[PBEsol] polar o-HfO2 with 6.25% of the cations replaced by Mg and 3.12% of the O sites left vacant as compensation, (111) film, equibiaxial strain -2%, one SQS realization, cell contents Hf30Mg2O62 (remark: not checked against measurements): mean static permittivity (at fixed strain) = 21.4, static permittivity normal to the film (at fixed strain) = 23.4, mean optical permittivity = 4.99, static permittivity along the long axis a (at fixed strain) = 18.7, static permittivity along b (at fixed strain) = 22.0, static permittivity along the polar axis c (at fixed strain) = 23.6